Simulation summary

With PBE+D3, we obtain for LiBiF4 (R-3m, rhombohedral) a lowest optical phonon at the zone centre (negative if imaginary) of -195.3 cm⁻¹.
With rVV10, we obtain for α-GeSe (Pnma) (+1% biaxial strain in the (100) plane) a lowest optical phonon at the zone centre (negative if imaginary) of 23.76 cm⁻¹.